{"formula": "cubic Y2PtAu", "sg": "Fm-3m", "xc": "DFT-r2SCAN", "R(450 nm) [%]": 29, "R(550 nm) [%]": 29, "R(633 nm) [%]": 50, "R(650 nm) [%]": 55}
{"formula": "triclinic Ag5Zn2In2", "sg": "P-1", "xc": "DFT-r2SCAN", "E_form [eV per atom]": 0.03}
{"formula": "tetragonal Fe11Ge5", "sg": "P4/mmm", "xc": "DFT-r2SCAN", "volume per atom [Å^3/atom]": 12.6}
{"formula": "monoclinic KSb", "sg": "P21/c", "xc": "r2SCAN + spin-orbit coupling", "valence-band spin splitting Δv [meV]": 0.00, "spin-splitting coefficient αVB [eV Å]": 0.00, "spin-orbit-induced spin splitting in the conduction band [meV]": 0.00, "spin-splitting strength α in the conduction band [eV Å]": 0.00}
{"formula": "rhombohedral Na2Sn(BO3)2", "sg": "R-3", "xc": "DFT-r2SCAN", "band-gap shift per unit pressure [meV/GPa]": 52.7, "calculated dE_g/d ln V [eV]": -4.80, "calculated volume deformation potential of the minimum direct band gap [eV]": -4.69, "bulk modulus [GPa]": 91.1}
{"formula": "tetragonal Ba2Pt4Ga3Sn", "sg": "P-4m2", "xc": "DFT-r2SCAN", "electric field gradient Vzz at Ba [×10²¹ V/m²]": 1.74, "EFG asymmetry parameter η at the Ba site": 0.82, "size of the Ba NMR quadrupolar coupling CQ [MHz]": 9.94, "highest Ba NQR frequency [MHz]": 5.50, "electric field gradient Vzz at Sn [×10²¹ V/m²]": -8.58, "EFG asymmetry parameter η at the Sn site": 0.00}
{"formula": "monoclinic thallium gallium diselenide", "xc": "DFT-HSE06", "calculated VBM–CBM gap [eV]": 1.81, "experiment": "band gap 1.95 eV (monoclinic, indirect)"}
{"formula": "orthorhombic Ca2RhPtSn4", "sg": "Amm2", "xc": "DFT-r2SCAN", "mean imaginary part of the interband dielectric function from 800 to 2500 nm": 24}